DFT results

Formula  Space group  Theory  net spin moment [Bohr magnetons per atom]
MgRhAl2  P42/mnm  GGA-PBE  0.0
monoclinic Bi₂AgNaS₄  P2/m  r²SCAN  0.0
wurtzite LiF  P63mc  PBE0  0.0
monoclinic TaScS₄  P2  r²SCAN  0.0